Q: What does PBE+D3(BJ) give for rhombohedral KCu3O2 [R-3m, #166] (at 2.5 GPa)?
A: The directionally averaged hole effective mass (harmonic mean) is 3.485 m0.

Task: estimate the r²SCAN result for K6MnO4 [P63mc].
Answer: net spin moment 0.00 μB per atom

Task: estimate the PBE+D3(BJ) result for trigonal TiMoSSe3 [P3m1, #156].
Answer: density 5.816 g/cm^3, average nearest-neighbor distance 2.497 Å, lattice constant a 3.316 Å, lattice constant c 12.38 Å and average Ti-site bond length (6 nearest neighbors) 2.528 Å

Q: What does MACE-MPA-0 (machine-learned potential) give for WC-type VN [P-6m2, #187]?
A: The frequency of the lowest Γ-point optical mode (negative values denote imaginary frequencies) is 323.5 cm^-1.